crystal & space group & method & result & experiment \\
\hline
Sr2TiNbO5S & P4mm & r2SCAN & theoretical density 4.92 g cm⁻³; decomposition energy (negative if stable) 71 meV per atom; cohesive energy (E$_{coh}$) 6.20 eV atom⁻¹; DOS at E$_{F}$ 0.30 per eV per atom & - \\
HfAuAl & P-62m & r2SCAN & theoretical density 12.32 g cm⁻³; cohesive energy (E$_{coh}$) 5.10 eV atom⁻¹; DOS at E$_{F}$ 0.277 per eV per atom & - \\
Na$_{2}$SrHgSb$_{2}$ & P3m1 & r2SCAN+rVV10 & theoretical density 5.51 g cm⁻³; decomposition energy (negative if stable) 64 meV per atom; cohesive energy (E$_{coh}$) 2.40 eV atom⁻¹; DOS at E$_{F}$ 0.04 per eV per atom & - \\
Sn2IF3 & C2221 & r2SCAN & theoretical density 4.98 g cm⁻³; decomposition energy (negative if stable) -7 meV per atom; cohesive energy (E$_{coh}$) 3.68 eV atom⁻¹ & - \\
Na$_{2}$AuTl & Fm-3m & r2SCAN & theoretical density 7.95 g cm⁻³; decomposition energy (negative if stable) 92 meV per atom; DOS at E$_{F}$ 0.40 per eV per atom & - \\
MgIn2SnP4 & P-42m & r2SCAN+rVV10 & theoretical density 4.11 g cm⁻³; decomposition energy (negative if stable) 10 meV per atom; cohesive energy (E$_{coh}$) 3.46 eV atom⁻¹ & - \\
BaCaH$_{4}$ & Pmc2$_{1}$ & r2SCAN & theoretical density 3.35 g cm⁻³; decomposition energy (negative if stable) 38 meV per atom; cohesive energy (E$_{coh}$) 2.86 eV atom⁻¹ & - \\
thorium monotelluride (ThTe) & Pm-3m & r2SCAN & theoretical density 10.36 g cm⁻³; decomposition energy (negative if stable) -58 meV per atom; cohesive energy (E$_{coh}$) 5.35 eV atom⁻¹; DOS at E$_{F}$ 0.43 per eV per atom & density 10.65 g/cm³ (CsCl type, X-ray density) \\
TiCuGa & P63/mmc & r2SCAN & theoretical density 6.98 g cm⁻³; decomposition energy (negative if stable) -28 meV per atom; cohesive energy (E$_{coh}$) 4.18 eV atom⁻¹; DOS at E$_{F}$ 0.60 per eV per atom & - \\
Ni$_{5}$PdGaTe$_{2}$ & I4mm & PBEsol & theoretical density 8.86 g cm⁻³; DOS at E$_{F}$ 0.50 per eV per atom & - \\
SnGeF4 & C2 & rev-vdW-DF2 & theoretical density 4.37 g cm⁻³ & - \\
La$_{2}$MgO$_{4}$ & Cmce & r2SCAN+rVV10 & theoretical density 6.39 g cm⁻³; decomposition energy (negative if stable) 27 meV per atom; cohesive energy (E$_{coh}$) 6.60 eV atom⁻¹ & - \\
Fe8C & I4/mmm & r2SCAN & theoretical density 7.58 g cm⁻³; decomposition energy (negative if stable) 54 meV per atom; cohesive energy (E$_{coh}$) 4.94 eV atom⁻¹; DOS at E$_{F}$ 0.46 per eV per atom & - \\
Li$_{3}$TiS$_{3}$Br & Amm2 & r2SCAN+rVV10 & theoretical density 2.97 g cm⁻³; cohesive energy (E$_{coh}$) 4.13 eV atom⁻¹ & - \\
tantalum dioxybromide (TaO$_{2}$Br) & Cmcm & r2SCAN+D4 & theoretical density 7.00 g cm⁻³; decomposition energy (negative if stable) -13 meV per atom & - \\
Ba$_{3}$Hf$_{3}$O$_{6}$(BO$_{3}$)$_{2}$ & P-62m & r2SCAN & theoretical density 6.76 g cm⁻³; decomposition energy (negative if stable) 18 meV per atom; cohesive energy (E$_{coh}$) 7.00 eV atom⁻¹ & - \\
Ti$_{4}$NbTc & C2/m & r2SCAN & theoretical density 6.37 g cm⁻³; cohesive energy (E$_{coh}$) 5.40 eV atom⁻¹; DOS at E$_{F}$ 1.44 per eV per atom & - \\
YbCd$_{2}$ & P6/mmm & r2SCAN & theoretical density 8.93 g cm⁻³; decomposition energy (negative if stable) -30 meV per atom; cohesive energy (E$_{coh}$) 1.75 eV atom⁻¹; DOS at E$_{F}$ 0.90 per eV per atom & - \\
Na5CuO2Te & P4/mmm & r2SCAN & theoretical density 3.06 g cm⁻³; decomposition energy (negative if stable) -21 meV per atom; cohesive energy (E$_{coh}$) 3.14 eV atom⁻¹ & - \\
Nb$_{3}$Re$_{3}$Si$_{2}$P & P-62m & PBE & theoretical density 11.36 g cm⁻³; decomposition energy (negative if stable) 68 meV per atom; cohesive energy (E$_{coh}$) 6.84 eV atom⁻¹; DOS at E$_{F}$ 0.52 per eV per atom & - \\
ScMgIn & P-62m & r2SCAN & theoretical density 4.46 g cm⁻³; decomposition energy (negative if stable) 18 meV per atom; cohesive energy (E$_{coh}$) 3.08 eV atom⁻¹; DOS at E$_{F}$ 0.17 per eV per atom & - \\
Na$_{3}$PaTe$_{4}$ & I-43m & r2SCAN+rVV10 & theoretical density 5.58 g cm⁻³; decomposition energy (negative if stable) 215 meV per atom; cohesive energy (E$_{coh}$) 3.44 eV atom⁻¹ & - \\
arsenic(III) chloride (AsCl$_{3}$) & P2$_{1}$2$_{1}$2$_{1}$ & r2SCAN+rVV10 & theoretical density 2.75 g cm⁻³; decomposition energy (negative if stable) -297 meV per atom; cohesive energy (E$_{coh}$) 2.65 eV atom⁻¹ & - \\
RbPt & Cmcm & r2SCAN+rVV10 & theoretical density 7.08 g cm⁻³; cohesive energy (E$_{coh}$) 3.47 eV atom⁻¹; DOS at E$_{F}$ 0.377 per eV per atom & - \\
chalcopyrite copper gallium disulfide & - & r2SCAN & theoretical density 4.40 g cm⁻³; decomposition energy (negative if stable) -68 meV per atom & density 4.35 g/cm³ (gallite, calculated from X-ray cell) \\
Mn3As2 & P42/nmc & r2SCAN+rVV10 & theoretical density 5.14 g cm⁻³; cohesive energy (E$_{coh}$) 3.69 eV atom⁻¹ & - \\
zinc cyanamide (ZnCN$_{2}$) & I-4m2 & rev-vdW-DF2 & theoretical density 3.33 g cm⁻³; decomposition energy (negative if stable) -81 meV per atom & - \\
GaB$_{2}$F$_{7}$ & P1 & r2SCAN+rVV10 & theoretical density 2.83 g cm⁻³; decomposition energy (negative if stable) 24 meV per atom; cohesive energy (E$_{coh}$) 4.97 eV atom⁻¹ & - \\
RbBeNbO$_{4}$ & P2$_{1}$ & r2SCAN & theoretical density 3.89 g cm⁻³; decomposition energy (negative if stable) 62 meV per atom; cohesive energy (E$_{coh}$) 5.93 eV atom⁻¹ & - \\
CaSmCuCoO$_{6}$ & Cm & r2SCAN & theoretical density 6.40 g cm⁻³; decomposition energy (negative if stable) 52 meV per atom & - \\
LiUCl$_{6}$ & R-3 & r2SCAN+rVV10 & theoretical density 3.74 g cm⁻³; decomposition energy (negative if stable) 8 meV per atom; cohesive energy (E$_{coh}$) 3.97 eV atom⁻¹ & - \\
LiH$_{2}$Cl$_{3}$ & C2/c & r2SCAN & theoretical density 1.81 g cm⁻³; decomposition energy (negative if stable) 48 meV per atom; cohesive energy (E$_{coh}$) 2.72 eV atom⁻¹ & - \\